First-principles data

When Cu substituting for Al at the Σ5 (310)[001] symmetric tilt grain boundary in θ-CuAl2 (solute coverage 2.2 atoms/nm²) is calculated with DFT (r2SCAN) (remark: may include another fault beside the boundary), the d_min(Cu-Al) is 2.44 Å, the nearest-neighbour Cu–Cu spacing (minimum) is 2.49 Å, the q_Bader(Cu solute) is -1.53 e and the Δδn (normal expansion, relative to clean GB) is -0.17 Å.